First-principles data

| compound | symmetry | case | method | remark | result |
|---|---|---|---|---|---|
| reaction AlH2* + CuI* → AlH2I* + Cu* on Cu(111) | - | - | r2SCAN+rVV10//rev-vdW-DF2 | the same calculation in rev-vdW-DF2 missed its lab check; close to its periodic image, so may depend on the cell's size; a lower minimum lies just before the saddle; the top lies below the separated reactants or products | ΔE‡ from the separately adsorbed reactants -0.06 eV |
| CH3CH2C* → CH3CHC* + H* on Ru/Si-terminated RuSi(110) with the CsCl structure | - | - | harmonic transition-state theory on RPBE//rev-vdW-DF2 | - | log10 kf(200 °C) in s⁻¹ 8.4; log10 kf(300 °C) in s⁻¹ 9.1; log10 kf(400 °C) in s⁻¹ 9.7; lg(k_rev/s⁻¹) at 300 °C, site-normalised, unit coverages 9.5 |
| the gas-phase dissociative electron attachment e⁻ + Ru(EtCp)Et → RuEt + EtCp⁻ | - | - | r2SCAN-D4//ωB97X-D3(BJ) | not checked against measurements; a species has a lower, rearranged form | minimum energy thermochemically required for the reaction at 0 K 2.54 eV |
| elementary step H2O* + I* → HI* + OH* on Al/Rh-terminated RhAl(110) | - | - | rev-vdW-DF2 | this method missed its lab check | ΔE‡ from the separately adsorbed reactants 1.29 eV |
| clean C54-TiSi2(001) | - | C atom (in C3H9Si; bonded to 3 H and Si; one of 2 alike) of reacted SiMe3Cl (split into C3H9Si (on Si and Ti) and Cl (on Ti)), adsorbed at a surface density of 0.64 × 10¹⁴ per cm² | r2SCAN ΔSCF on r2SCAN+rVV10 geometries | its lab check passed, but had no case like this; the thin slab distorts; the surface is metastable, as it has a lower form; other products may be lower | Fermi-referenced C 1s XPS binding energy calibrated to a single measured peak 284.42 eV |
| gas-phase dissociative electron attachment e⁻ + EtOH → CH3CHOH + H⁻ | - | parent molecule: ethanol | r2SCAN-D4//ωB97X-D3(BJ) | not checked against measurements | minimum energy thermochemically required for the reaction at 0 K 3.08 eV |
| amorphous form of InGaZnO4 | - | O atom (bonded to 2 In and 2 Zn; 3.19 Å from the defect) at an O vacancy (charge +2; the missing O was bonded to 1 In and 2 Ga; nearest metals Ga at 1.9 Å, Ga at 2.2 Å, In at 2.3 Å, Zn at 2.8 Å and Zn at 2.9 Å) | HSE06 on r2SCAN geometries | such values missed their lab check; a learned potential made the glass | NQCC C_Q for ¹⁷O 2.50 MHz |
| Al/Ni-terminated NiAl(110) with one Ni atom 0.2 Å below the surface replaced by C | - | carbon relaxes away from the ideal site | BEEF-vdW on rescaled rev-vdW-DF2 geometries | the same calculation in rev-vdW-DF2 missed its lab check on pure metals | substitution energy with C referenced to gas-phase CH4 minus 2 H2 and Ni to ferromagnetic bulk Ni 3.80 eV; energy of segregation from the corresponding site 4.2 Å deep to this site (negative if favorable) -0.95 eV |
| SiH4 adsorbed on Si-terminated TaSi2(10-12) | - | - | RPBE//rev-vdW-DF2 | the same calculation in rev-vdW-DF2 missed its lab check; some starts fell apart, so it may be short-lived | E_ads (negative if bound) -0.19 eV |
| amorphous oxide of Ga and Zn in the atomic ratio 2:1 | - | O atom (bonded to 2 Ga and 1 Zn at 1.79 to 2.05 Å), pristine structure from quench run 2 | LAK on r2SCAN geometries | such values missed their lab check; a learned potential made the glass | NQCC C_Q for ¹⁷O 4.60 MHz |
| amorphous oxide of In and Ga in the atomic ratio 1:1 | - | O atom (of a hydroxyl; neighbours Ga at 1.94 Å (which has 4 O), In at 2.15 Å (5 O); H at 0.970 Å; 0.97 Å from the defect) at interstitial H (charge -1; as a hydroxyl; nearest metals Ga at 2.4 Å, In at 2.6 Å, Ga at 2.9 Å, Ga at 3.0 Å and Ga at 3.1 Å) | HSE06 ΔSCF on r2SCAN geometries | a learned potential made the glass; metals trap two of the electrons, and in HSE06 such forms are almost never as stable as charge +1; includes a lasting rearrangement of the glass; without the cell's charged background, about 0.2 eV higher per unit of positive charge | O 1s chemical shift in binding energy, referenced to the average of all O sites in the defect-free film 1.49 eV |
| β-Si3N4 | P63/m, hexagonal | Si self-interstitial, net magnetization 1 μB (q = -3), 0 μB (q = -4), metastable geometry for q = -4 | DD-r2SCAN | an unsure charge correction; such barriers missed their lab check, and real ones can be far lower | classical activation energy for electron capture at charge -3, from the CC diagram 0.00 eV; Eb (Marcus), electron capture, q = -3 0.00 eV |
| gas-phase reaction WCl5 + SiH3OSiOSiH3 → W(SiCl(OSiH3)2)Cl4 | - | second reactant: a molecular model of a twofold Si, which is a silylene; surface modeled: silica | ωB97X-D3(BJ) | the new group bends back onto the metal, which a surface may not allow; the bond is only partly broken in the product | ΔSr(T = 298 K, P = 1 bar) -194.9 J/(mol K); ZPE contribution to the enthalpy of reaction 9.0 kJ mol⁻¹ |
| protonolysis reaction WCl6 + CH3CH(CH3)OH → W(CH3CH(CH3)O)Cl5 + HCl in the gas phase | - | - | transition-state theory with Eckart tunneling on PW6B95-D3(BJ)//ωB97X-D3(BJ) (ωB97X-V for some structures) | the same calculation in ωB97M-V missed its lab check on rates | decadic logarithm of the reaction rate constant in cm³ per molecule per second at 100 °C in the high-pressure limit -24.1; decadic logarithm of the reaction rate constant in cm³ per molecule per second at 200 °C in the high-pressure limit -22.1; decadic logarithm of the reaction rate constant in cm³ per molecule per second at 300 °C in the high-pressure limit -20.8; decadic logarithm of the reaction rate constant in cm³ per molecule per second at 400 °C in the high-pressure limit -19.9 |
| gaseous Hdmap | - | name: 1-dimethylamino-2-propanol | ωB97X-D3(BJ) | - | shortest C–N bond length 1.455 Å; largest bond distance r(C–N) 1.461 Å |
| Cl/Si(100)-(2×1) with Cl-Si-Si-Cl dimers | - | etch step Cl2(g) → Cl (on a further Si) + Cl (on a further Si), with the surface's Si-Si parted (the first reaction of Cl2 near the C-Si back bond of (*Si)2CCl2; once the site has reacted with 1 Cl2; C in place of the reacting Si atom), simulation box with 1.18 nm² in-plane area | transition-state theory on r2SCAN+rVV10 | this method missed its lab check on barriers; another bond may react more easily; includes the strain of a crowded layer | log10 of the forward rate per vacant site (s⁻¹) from the gas at a reactant partial pressure of 1 Torr and 25 °C -6.4; log10 of the forward rate per vacant site (s⁻¹) from the gas at a reactant partial pressure of 1 Torr and 250 °C -2.7; log10 of the forward rate per vacant site (s⁻¹) from the gas at a reactant partial pressure of 1 Torr and 600 °C -0.6; log10(k/s⁻¹) for barrier crossing from the adsorbed state at 25 °C -0.2; log10(k/s⁻¹) for barrier crossing from the adsorbed state at 250 °C 4.8 |
| step in which adsorbed CH3 and adsorbed O react to give adsorbed CH2 and adsorbed OH on Mo(111) | - | - | r2SCAN+rVV10//rev-vdW-DF2 | not checked against measurements | reaction energy with each species adsorbed separately 0.56 eV |
| gas-phase dissociative electron attachment e⁻ + MoOCl(NEtMe) → MoO(NEtMe)⁻ + Cl | - | - | B2GP-PLYP-D3(BJ)//ωB97X-D3(BJ) | not checked against measurements; a ground state's spin is unsure; spin-contaminated | minimum energy thermochemically required for the reaction at 0 K 3.78 eV |
| amorphous Si2N2O network | - | one triplet O2 molecule | PBE0-D3(BJ) on r2SCAN+rVV10 geometries | not checked against measurements; a learned potential made the glass; the search can miss sites where the gas takes an electron or reacts; for the intact gas, which may also react with the glass; in some cells the gas is partly an ion, which semilocal DFT favours, or the gas reacts beyond the saddle, or another electronic state may be lower, or some of the gas's spin passes to the glass | median permeation activation energy EP (5 cells, maximum along the most favorable pathway through the glass, measured from the free gas) 3.73 eV; 5-cell median of the bottleneck energy on the easiest diffusion path through the glass, relative to the most stable site 3.23 eV |
| Ta/N co-substituted tetragonal HfO2 of space group P42/nmc, with Ta on 12.5% of cation sites and N on 6.25% of anion sites | - | no applied stress, one SQS realization with cell contents Hf28Ta4O60N4 | r2SCAN+rVV10 | this method missed its lab check; the tetragonal cell is distorted, and is tetragonal only on average | direction-averaged clamped-strain static permittivity 31.7; lowest principal low-frequency permittivity at constant strain, electronic plus ionic 19.1; intermediate principal value of the clamped static dielectric tensor 36.8; highest principal static k value at fixed strain 39.3 |
| amorphous oxide of In and Zn in the atomic ratio 1:5 | - | O atom (bonded to 4 Zn; 3.05 Å from the defect) at an O vacancy (charge +2; the missing O was bonded to 4 Zn; nearest metals Zn at 2.1 Å, Zn at 2.5 Å, Zn at 2.6 Å, Zn at 2.7 Å and Zn at 3.7 Å) | r2SCAN | such values missed their lab check; a learned potential made the glass; includes a lasting rearrangement of the glass | NQCC C_Q for ¹⁷O 1.97 MHz; EFG asymmetry parameter η 0.61 |
| gaseous CFBrI2 | - | name: bromofluorodiiodomethane | binary-encounter-Bethe (BEB) theory on Hartree-Fock orbitals with an ωB97M-V threshold | not checked against measurements | total electron ionization cross section at 70 eV 15.8 Å²; total electron ionization cross section at 100 eV 14.9 Å²; total electron ionization cross section at 200 eV 11.3 Å²; total electron ionization cross section at 500 eV 6.46 Å²; total electron ionization cross section at 1000 eV 3.87 Å² |
| amorphous oxide of In and Ga in the atomic ratio 1:5 | - | O atom (bonded to 3 Ga; 2.91 Å from the defect) at an O vacancy (charge +2; the missing O was bonded to 3 Ga; nearest metals Ga at 2.1 Å, Ga at 2.6 Å, Ga at 2.7 Å, Ga at 3.1 Å and Ga at 3.4 Å) | r2SCAN | not checked against measurements; a learned potential made the glass; includes a lasting rearrangement of the glass; without the cell's charged background, about 0.2 eV higher per unit of positive charge; with the core hole its sign may differ | ΔEB(O 1s, initial state) with respect to the pristine-film O average 0.71 eV; initial-state ΔBE(O 1s) vs. the same atom without the defect 0.52 eV |
| GaN (P63mc) with Be on 2.78% of the Ga sites (1.2×10²¹ cm⁻³) | - | periodic array of neutral dopants, at the undoped r2SCAN lattice, no spin-orbit coupling | HSE06 on r2SCAN geometries | not checked against measurements | depth of the Fermi level below the VBM (pristine host, same hole density, compensating jellium) 0.182 eV |
| hexagonal GaN | P63mc, hexagonal | wurtzite, equibiaxial tensile strain in the (10-10) plane, out-of-plane stress relaxed | PBEsol | - | true stress averaged over the two in-plane directions at ε_biax = 0.8% 3.02 GPa; true stress averaged over the two in-plane directions at ε_biax = 2% 7.31 GPa; true stress averaged over the two in-plane directions at ε_biax = 4% 13.8 GPa; true stress averaged over the two in-plane directions at ε_biax = 6% 19.3 GPa; true stress averaged over the two in-plane directions at ε_biax = 8% 23.9 GPa; true stress averaged over the two in-plane directions at ε_biax = 10% 27.5 GPa |
| c-Si (Fd-3m) at a substitutional Al doping level of 2.3×10²⁰ cm⁻³ (atomic fraction 0.463%) | - | periodic dopants in the neutral charge state, lattice vectors of the r2SCAN-relaxed undoped host, spin-orbit effects omitted | TASK on r2SCAN geometries | not checked against measurements | number of mobile holes per impurity atom 1 |
| brookite TiO2 with 1 Al for Ti and 1 Cl for O in 8 formula units | - | most stable configuration found, fully relaxed cell | LDA | the same calculation in r2SCAN+rVV10 missed its lab check; these methods wrongly put other TiO2 phases below rutile; the brookite cell's phonons weren't tested | ΔE vs. rutile -33.3 meV per formula unit |
| isolated system of one neutral helium atom and one neutral tantalum atom | - | lowest-energy state found, classical scattering from the repulsive branch, as a function of c.m. collision energy | scalar-relativistic CCSD(T) | not checked against measurements | σm at 100 eV 1.73 Å²; σm at 300 eV 0.894 Å²; σm at 1000 eV 0.384 Å²; σm at 3000 eV 0.155 Å² |
| Si–O bond cleavage in Si(OSiH3)(OH)F-OSiH3 (a cluster model of SiO2) by F⁻ in aqueous solution | - | extra explicit waters: 3, etchant: 1 M, mechanism: associative | ωB97M-V/SMD//B3LYP-D4 | this method missed its lab check | free energy of the pre-reaction complex with respect to the isolated reactants at 25 °C 16.3 kJ mol⁻¹; Gibbs free energy of the first transition state (Si-F bond formation) relative to the separated reactants at 25 °C 25.1 kJ mol⁻¹; ΔG of the adduct intermediate with respect to the separate reactants at 25 °C 0.0 kJ mol⁻¹; Gibbs free energy change ΔG on going from the separated reactants to the second TS (Si–O scission) at 25 °C 69.4 kJ mol⁻¹; free energy of the product complex with respect to the isolated reactants at 25 °C 12.7 kJ mol⁻¹ |
| the gas-phase reaction AlH2(SiH3) → AlH(SiH3) + H | - | - | PBE0-D3(BJ) | - | Al-H bond length to the leaving ligand in the reactant 1.588 Å; summed Wiberg-Mayer bond order to the departing ligand 0.93; relaxed force constant of the bond that breaks 207 N/m; QTAIM charge of the leaving ligand in the reactant -0.74 e; vertical electronic dissociation energy (unrelaxed fragments) 339 kJ mol⁻¹ |
| the gas-phase dissociative electron attachment e⁻ + AlF3(OMe2) → AlF2(OMe2) + F⁻ | - | - | ωB97M-V//ωB97X-D3(BJ) | not checked against measurements | minimum energy thermochemically required for the reaction at 0 K 3.86 eV |
| diamond-cubic Ge | Fd-3m | B on Ge's site next to interstitial F, at the measured lattice, charge 0, atom: Ge with 1 F at 1.97 Å and 3 Ge at 2.42 to 2.43 Å, 2.0 Å from the defect | r2SCAN | - | Ge Bader charge q (ground state) 0.36 e; Ge Bader charge variation ΔQ with respect to the perfect lattice 0.36 e |